DFT results

Calculations on a polar Pca2_1 HfO₂(001) slab between two IrAl(110) electrodes held at the same potential (8 cation layers thick, CsCl-type IrAl strained to match the film, single domain with abrupt interfaces, polarization relative to cubic fluorite, layers numbered along the polarization direction) with r2SCAN+rVV10 (remark: not checked against measurements) yield a layer-averaged cation Bader charge (cation layer 1) of 2.53 e, a layer-averaged cation Bader charge (cation layer 2) of 2.65 e, a layer-averaged cation Bader charge (cation layer 3) of 2.65 e, a layer-averaged cation Bader charge (cation layer 4) of 2.66 e, a layer-averaged cation Bader charge (cation layer 5) of 2.66 e and a layer-averaged cation Bader charge (cation layer 6) of 2.66 e. With r2SCAN+rVV10, we obtain for a shorted capacitor of polar (Pca21) Hf0.5Zr0.5O2 (001) between RuAl(110) electrodes (6 cation planes thick, ordered alloy, CsCl-type RuAl strained to fit the film, abrupt single-domain model, polarization counted from cubic fluorite, planes counted from the interface that the polarization points away from) (remark: not checked against measurements) a layer-averaged cation Bader charge (cation layer 1) of 2.49 e, a layer-averaged cation Bader charge (cation layer 2) of 2.67 e, a layer-averaged cation Bader charge (cation layer 3) of 2.67 e, a layer-averaged cation Bader charge (cation layer 4) of 2.67 e, a layer-averaged cation Bader charge (cation layer 5) of 2.66 e and a layer-averaged cation Bader charge (cation layer 6) of 2.34 e. Calculations on a shorted capacitor of tetragonal (P4mm) BaTiO3 (001) between Rh-ended RhAl(001) electrodes (17 cation planes thick, ending in BaO, CsCl-type RhAl strained to fit the film, abrupt single-domain model, planes counted from the interface that the polarization points away from) with r2SCAN+rVV10 (remark: not checked against measurements; the electrode is strained by up to 5.7%) yield a layer-averaged cation Bader charge (cation layer 1) of 1.47 e, a layer-averaged cation Bader charge (cation layer 2) of 2.27 e, a layer-averaged cation Bader charge (cation layer 3) of 1.56 e, a layer-averaged cation Bader charge (cation layer 4) of 2.28 e, a layer-averaged cation Bader charge (cation layer 5) of 1.56 e and a layer-averaged cation Bader charge (cation layer 6) of 2.29 e. Calculations on a shorted capacitor of polar (Pca21) Hf0.5Zr0.5O2 (001) between Mo(110) electrodes (8 cation planes thick, ordered alloy, bcc Mo strained to fit the film, abrupt single-domain model, polarization counted from cubic fluorite, with 1/2 F added for each outermost cation at its top interface, polarized toward the top interface, planes counted from the interface that the polarization points away from) with r2SCAN+rVV10 (remark: not checked against measurements) yield a layer-averaged cation Bader charge (cation layer 1) of 2.45 e, a layer-averaged cation Bader charge (cation layer 2) of 2.67 e, a layer-averaged cation Bader charge (cation layer 3) of 2.67 e, a layer-averaged cation Bader charge (cation layer 4) of 2.67 e, a layer-averaged cation Bader charge (cation layer 5) of 2.67 e and a layer-averaged cation Bader charge (cation layer 6) of 2.67 e. Calculations on a shorted KNbO₃-based FeCAP (P4mm phase, (001) orientation) with Al(001) electrodes (16 cation planes thick, ending in NbO2 below and KO above, fcc Al strained to fit the film, abrupt single-domain model, polarized toward the top interface, planes counted from the interface that the polarization points away from) with r2SCAN+rVV10 (remark: not checked against measurements; an electrode reconstructed) yield a layer-averaged cation Bader charge (cation layer 1) of 2.42 e, a layer-averaged cation Bader charge (cation layer 2) of 0.83 e, a layer-averaged cation Bader charge (cation layer 3) of 2.79 e, a layer-averaged cation Bader charge (cation layer 4) of 0.83 e, a layer-averaged cation Bader charge (cation layer 5) of 2.82 e and a layer-averaged cation Bader charge (cation layer 6) of 0.83 e. Calculations on a shorted capacitor of polar (Pca21) Hf0.5Zr0.5O2 (001) between Ti-ended TiN(111) electrodes (8 cation planes thick, ordered alloy, rock-salt TiN strained to fit the film, abrupt single-domain model, polarization counted from cubic fluorite, polarized from bottom to top, with one O vacancy in the outermost layer at the bottom interface, one per 79 Å², neutral cell, planes counted from the interface that the polarization points away from) with r2SCAN+rVV10 (remark: not checked against measurements; the film became distorted at an interface) yield a layer-averaged cation Bader charge (cation layer 1) of 2.10 e, a layer-averaged cation Bader charge (cation layer 2) of 2.67 e, a layer-averaged cation Bader charge (cation layer 3) of 2.67 e, a layer-averaged cation Bader charge (cation layer 4) of 2.67 e, a layer-averaged cation Bader charge (cation layer 5) of 2.67 e and a layer-averaged cation Bader charge (cation layer 6) of 2.63 e. Calculations on a Pca21 HfO₂(001) capacitor with SrO-terminated SrVO₃(001) electrodes under short-circuit boundary conditions (8 cation planes thick, cubic perovskite SrVO3 strained to fit the film, abrupt single-domain model, polarization counted from cubic fluorite, planes counted from the interface that the polarization points away from) with r2SCAN+rVV10 (remark: not checked against measurements; the electrode is strained by up to 7.2%) yield a layer-averaged cation Bader charge (cation layer 1) of 2.60 e, a layer-averaged cation Bader charge (cation layer 2) of 2.66 e, a layer-averaged cation Bader charge (cation layer 3) of 2.66 e, a layer-averaged cation Bader charge (cation layer 4) of 2.66 e, a layer-averaged cation Bader charge (cation layer 5) of 2.66 e and a layer-averaged cation Bader charge (cation layer 6) of 2.66 e. With r2SCAN+rVV10, we obtain for a shorted capacitor of polar (Pca21) HfO2 (001) between Rh(111) electrodes (8 cation planes thick, fcc Rh strained to fit the film, abrupt single-domain model, polarization counted from cubic fluorite, planes counted from the interface that the polarization points away from) (remark: not checked against measurements; the electrode is strained by up to 5.8%) a layer-averaged cation Bader charge (cation layer 1) of 2.57 e, a layer-averaged cation Bader charge (cation layer 2) of 2.65 e, a layer-averaged cation Bader charge (cation layer 3) of 2.65 e, a layer-averaged cation Bader charge (cation layer 4) of 2.65 e, a layer-averaged cation Bader charge (cation layer 5) of 2.66 e and a layer-averaged cation Bader charge (cation layer 6) of 2.66 e. Calculations on a wurtzite AlN(0001) capacitor with shorted IrAl(110) electrodes (8 cation planes thick, CsCl-type IrAl strained to fit the film, abrupt single-domain model, polarized from bottom to top, with one N moved from the film's outermost layer into the electrode at the bottom interface, one per 83 Å², neutral cell, planes counted from the interface that the polarization points away from) with r2SCAN+rVV10 (remark: not checked against measurements; the electrode is strained by up to 5.8%; an electrode reconstructed) yield a layer-averaged cation Bader charge (cation layer 1) of 2.36 e, a layer-averaged cation Bader charge (cation layer 2) of 2.40 e, a layer-averaged cation Bader charge (cation layer 3) of 2.40 e, a layer-averaged cation Bader charge (cation layer 4) of 2.40 e, a layer-averaged cation Bader charge (cation layer 5) of 2.40 e and a layer-averaged cation Bader charge (cation layer 6) of 2.40 e. Calculations on a shorted parallel-plate capacitor made of (0001)-oriented WZ GaN and (111)-oriented, nitrogen-terminated NbN electrodes (8-cation-layer film, NaCl-type NbN coherently strained to it, single domain, atomically abrupt interfaces, polarization pointing from layer 1 to the last layer) with r2SCAN+rVV10 (remark: not checked against measurements) yield a layer-averaged cation Bader charge (cation layer 1) of 1.60 e, a layer-averaged cation Bader charge (cation layer 2) of 1.62 e, a layer-averaged cation Bader charge (cation layer 3) of 1.62 e, a layer-averaged cation Bader charge (cation layer 4) of 1.62 e, a layer-averaged cation Bader charge (cation layer 5) of 1.62 e and a layer-averaged cation Bader charge (cation layer 6) of 1.62 e. With r2SCAN+rVV10, we obtain for a shorted PbZr₀.₅Ti₀.₅O₃-based FeCAP (P4mm phase, (001) orientation) with Pt(001) electrodes (17 cation planes thick, ending in PbO, ordered alloy, fcc Pt strained to fit the film, abrupt single-domain model, planes counted from the interface that the polarization points away from) (remark: not checked against measurements) a layer-averaged cation Bader charge (cation layer 1) of 1.39 e, a layer-averaged cation Bader charge (cation layer 2) of 2.45 e, a layer-averaged cation Bader charge (cation layer 3) of 1.40 e, a layer-averaged cation Bader charge (cation layer 4) of 2.46 e, a layer-averaged cation Bader charge (cation layer 5) of 1.40 e and a layer-averaged cation Bader charge (cation layer 6) of 2.46 e. With r2SCAN+rVV10, we obtain for a shorted KNbO₃-based FeCAP (P4mm phase, (001) orientation) with Rh(001) electrodes (17 cation planes thick, ending in NbO2, fcc Rh strained to fit the film, abrupt single-domain model, planes counted from the interface that the polarization points away from) (remark: not checked against measurements) a layer-averaged cation Bader charge (cation layer 1) of 2.56 e, a layer-averaged cation Bader charge (cation layer 2) of 0.83 e, a layer-averaged cation Bader charge (cation layer 3) of 2.85 e, a layer-averaged cation Bader charge (cation layer 4) of 0.83 e, a layer-averaged cation Bader charge (cation layer 5) of 2.86 e and a layer-averaged cation Bader charge (cation layer 6) of 0.83 e. Calculations on a short-circuited metal-insulator-metal stack (metal: Pt(111), insulator: wurtzite Al₀.₆₇Sc₀.₃₃N(0001)) (8 cation planes thick, ordered alloy with zigzag chains of the rarer cation, at +1% biaxial strain, fcc Pt strained to fit the film, abrupt single-domain model, planes counted from the interface that the polarization points away from) with r2SCAN+rVV10 (remark: not checked against measurements) yield a layer-averaged cation Bader charge (cation layer 1) of 2.23 e, a layer-averaged cation Bader charge (cation layer 2) of 2.23 e, a layer-averaged cation Bader charge (cation layer 3) of 2.23 e, a layer-averaged cation Bader charge (cation layer 4) of 2.23 e, a layer-averaged cation Bader charge (cation layer 5) of 2.23 e and a layer-averaged cation Bader charge (cation layer 6) of 2.23 e. With r2SCAN+rVV10, we obtain for a short-circuited Mo(110)/HfO₂(001)/Mo(110) capacitor with a polar Pca2_1 film (6 cation planes thick, bcc Mo strained to fit the film, abrupt single-domain model, polarization counted from cubic fluorite, planes counted from the interface that the polarization points away from) (remark: not checked against measurements) a layer-averaged cation Bader charge (cation layer 1) of 2.45 e, a layer-averaged cation Bader charge (cation layer 2) of 2.65 e, a layer-averaged cation Bader charge (cation layer 3) of 2.66 e, a layer-averaged cation Bader charge (cation layer 4) of 2.66 e, a layer-averaged cation Bader charge (cation layer 5) of 2.65 e and a layer-averaged cation Bader charge (cation layer 6) of 2.29 e. With r2SCAN+rVV10, we obtain for a short-circuited W(110)/Hf₀.₅Zr₀.₅O₂(001)/W(110) capacitor with a polar Pca2_1 film (8 cation planes thick, ordered alloy, bcc W strained to fit the film, abrupt single-domain model, polarization counted from cubic fluorite, with Y in place of all the outermost cations and 1/2 O removed for each outermost cation at its top interface, polarized away from the top interface, planes counted from the interface that the polarization points away from) (remark: not checked against measurements) a layer-averaged cation Bader charge (cation layer 1) of 2.11 e, a layer-averaged cation Bader charge (cation layer 2) of 2.65 e, a layer-averaged cation Bader charge (cation layer 3) of 2.67 e, a layer-averaged cation Bader charge (cation layer 4) of 2.67 e, a layer-averaged cation Bader charge (cation layer 5) of 2.67 e and a layer-averaged cation Bader charge (cation layer 6) of 2.67 e. With r2SCAN+rVV10, we obtain for a shorted parallel-plate capacitor made of (0001)-oriented WZ GaN and (101)-oriented, oxygen-terminated IrO₂ electrodes (8 cation planes thick, rutile IrO2 strained to fit the film, single domain, planes counted from the interface that the polarization points away from) (remark: not checked against measurements; the electrode is strained by up to 5.6%; an interface reacted) a layer-averaged cation Bader charge (cation layer 1) of 1.61 e, a layer-averaged cation Bader charge (cation layer 2) of 1.61 e, a layer-averaged cation Bader charge (cation layer 3) of 1.62 e, a layer-averaged cation Bader charge (cation layer 4) of 1.62 e, a layer-averaged cation Bader charge (cation layer 5) of 1.62 e and a layer-averaged cation Bader charge (cation layer 6) of 1.62 e.